According to HSE, rhombohedral MgTeF6 [No. 148] has a calculated band-gap energy of 5.72 eV.
At the HSE level, rhombohedral SrRu2O8 [No. 148] shows a calculated band-gap energy of 1.38 eV.
According to HSE, orthorhombic ScI2Br [No. 71] has a calculated band-gap energy of 2.59 eV.
According to HSE, Nb3S4 [C2/m] has a calculated band-gap energy of 0.06 eV. In experiments on Nb3S4 (P63/m), the band gap is 0 eV (a metal, no gap).
According to HSE, rhombohedral TaNb3(PO4)6 [No. 146] has a calculated band-gap energy of 0.78 eV.
At the r²SCAN level, trigonal V6C2N [No. 164] shows a calculated band-gap energy of 0.00 eV.
According to HSE, rhombohedral Cs3K3MnBr8 [No. 166] has a calculated band-gap energy of 4.47 eV.
According to HSE, RbY3F10 [P63mc] has a calculated band-gap energy of 9.49 eV.
According to HSE, rhombohedral ScInPo2 [No. 166] has a calculated band-gap energy of 0.00 eV.
According to HSE, C12H12N4O4Zn [P-1] has a calculated band-gap energy of 4.30 eV.
According to r²SCAN, tetragonal Ca4PdZn [No. 123] has a calculated band-gap energy of 0.00 eV.
According to HSE, orthorhombic Cl3F [No. 36] has a calculated band-gap energy of 3.79 eV.